Computed values

Q: What does PET-OMAD-S (machine-learned potential) give for Cd3SeTe2 (I4/mmm)?
A: The volume is 25.6 Å³/atom.

Task: estimate the LDA result for arsenic monosulfide (P63mc).
Answer: density of states within about 0.2 eV of the Fermi level 0.763 states/eV per atom and mean Fermi velocity 3.633 10⁵ m/s

Task: estimate the PBE+U result for a two-dimensional structure of cobalt(II) chloride (uniaxially strained in-plane by +2%, normal to a shortest lattice vector).
Answer: magnetic moment 1.00 μB/atom

Task: estimate the vdW-DF-cx result for ZrSi3C2Ge2 (P3m1).
Answer: density of states within about 0.2 eV of the Fermi level 0.293 states/eV per atom

Q: What does MACE-MPA-0 (machine-learned potential) give for ZnCoTe2 (R-3m)?
A: The volume is 21.2 Å³/atom.

Q: What does PBE give for ZrSc2SiO7 (Cm)?
A: The formation energy is -3.27 eV/atom.

Task: estimate the AM05 result for CrVO4-type titanium orthosilicate.
Answer: calculated band gap 1.69 eV

Task: estimate the PBE+D4 result for NaLi2Bi3S6 (C2/m) (+3% biaxial strain in the (010) plane, other dimensions held).
Answer: energy relative to the unstrained cell 12.09 meV/atom and mean in-plane stress, positive in tension 2.707 GPa